{"formula": "Bi2Na3SbTe6", "sg": "No. 12", "xc": "r2SCAN meta-GGA", "remark": "doubtful", "hole mass (harmonic mean over directions) [m_e]": 0.868}
{"formula": "Ag2CuSbTe4", "sg": "I-42m", "xc": "DFT (PBEsol)", "bulk modulus [GPa]": 51}